Calculated properties

SevenNet-l3i5 (machine-learned potential) predicts that Ba2NbIrO6 in #225 (remark: without LO-TO splitting) has an ω_max(Γ) of 694 cm^-1.
PET-OMat-S (machine-learned potential) gives MoRuCoAl9 in #146 (remark: without LO-TO splitting) an ω_max(Γ) of 420 cm^-1.